DFT results

* melt-quenched amorphous Se-Ge-S (19 at.% Ge and 9 at.% S, balance Se): r2SCAN+rVV10 (remark: a learned potential made the glass) average Z*(Ge) 2.40 e, average Z*(S) -1.26 e, average Z*(Se) -0.48 e
* melt-quenched amorphous hafnium niobium lanthanum silicon oxide (Nb/(Hf+Nb+La+Si) = 0.35, La/(Hf+Nb+La+Si) = 0.18, Si/(Hf+Nb+La+Si) = 0.05): r2SCAN+rVV10 (remark: a learned potential made the glass) average Z*(Hf) 5.11 e, average Z*(La) 4.42 e, average Z*(Nb) 5.54 e, average Z*(O) -2.43 e, average Z*(Si) 3.60 e
* melt-quenched amorphous Si0.548N0.452:H (38 at.% H, mass density 1.779 g cm⁻³): r2SCAN+rVV10 (remark: a learned potential made the glass) average Z*(H) -0.42 e, average Z*(N) -2.28 e, average Z*(Si) 2.34 e
* melt-quenched amorphous Al-B-O (cation ratio Al:B = 57:43): r2SCAN+rVV10 (remark: a learned potential made the glass) average Z*(Al) 2.80 e, average Z*(B) 2.18 e, average Z*(O) -1.68 e
* melt-quenched amorphous tantalum silicon hafnium oxide (Si/(Ta+Si+Hf) = 0.39, Hf/(Ta+Si+Hf) = 0.21): r2SCAN+rVV10 (remark: a learned potential made the glass) average Z*(Hf) 4.75 e, average Z*(O) -2.13 e, average Z*(Si) 3.70 e, average Z*(Ta) 5.58 e
* melt-quenched amorphous boron zinc aluminum calcium oxide (Zn/(B+Zn+Al+Ca) = 0.22, Al/(B+Zn+Al+Ca) = 0.17, Ca/(B+Zn+Al+Ca) = 0.16): r2SCAN+rVV10 (remark: a learned potential made the glass) average Z*(Al) 2.69 e, average Z*(B) 2.11 e, average Z*(Ca) 2.38 e, average Z*(O) -1.71 e, average Z*(Zn) 2.03 e
* melt-quenched amorphous hafnium titanium lanthanum oxide (Ti/(Hf+Ti+La) = 0.23, La/(Hf+Ti+La) = 0.2): r2SCAN+rVV10 (remark: a learned potential made the glass) average Z*(Hf) 5.05 e, average Z*(La) 4.34 e, average Z*(O) -2.53 e, average Z*(Ti) 4.70 e
* melt-quenched amorphous Ti-doped HfO2 (24 cation % Ti): r2SCAN+rVV10 (remark: a learned potential made the glass) average Z*(Hf) 5.12 e, average Z*(O) -2.53 e, average Z*(Ti) 4.91 e
* amorphous Al77Ge13B10 oxide: r2SCAN+rVV10 (remark: a learned potential made the glass) average Z*(Al) 2.83 e, average Z*(B) 2.24 e, average Z*(Ge) 3.48 e, average Z*(O) -1.83 e
* melt-quenched amorphous SiBON (36.2 at.% Si, 6.4 at.% B, 8.6 at.% O and 48.8 at.% N): r2SCAN+rVV10 (remark: a learned potential made the glass) average Z*(B) 2.12 e, average Z*(N) -2.37 e, average Z*(O) -2.01 e, average Z*(Si) 3.30 e
* melt-quenched amorphous indium zinc aluminum oxide (In0.79Zn0.11Al0.1O1.445): r2SCAN+rVV10 (remark: a learned potential made the glass) average Z*(Al) 2.85 e, average Z*(In) 3.24 e, average Z*(O) -2.13 e, average Z*(Zn) 2.12 e
* melt-quenched amorphous tantalum aluminum hafnium silicon oxide (Al/(Ta+Al+Hf+Si) = 0.36, Hf/(Ta+Al+Hf+Si) = 0.13, Si/(Ta+Al+Hf+Si) = 0.07): r2SCAN+rVV10 (remark: a learned potential made the glass) average Z*(Al) 3.09 e, average Z*(Hf) 4.97 e, average Z*(O) -2.15 e, average Z*(Si) 3.50 e, average Z*(Ta) 5.44 e
* amorphous La82Zr18 oxide: r2SCAN+rVV10 (remark: a learned potential made the glass) average Z*(La) 4.10 e, average Z*(O) -2.67 e, average Z*(Zr) 4.87 e
* melt-quenched amorphous HZO (Zr:Hf = 89:11): r2SCAN+rVV10 (remark: a learned potential made the glass) average Z*(Hf) 5.12 e, average Z*(O) -2.60 e, average Z*(Zr) 5.20 e
* melt-quenched amorphous Se-Ge (43 at.% Ge, balance Se): r2SCAN+rVV10 (remark: a learned potential made the glass) average Z*(Ge) 2.29 e, average Z*(Se) -1.73 e
* amorphous As27Si10Ge9Se54: r2SCAN+rVV10 (remark: a learned potential made the glass) average Z*(As) 0.80 e, average Z*(Ge) 2.18 e, average Z*(Se) -1.20 e, average Z*(Si) 2.39 e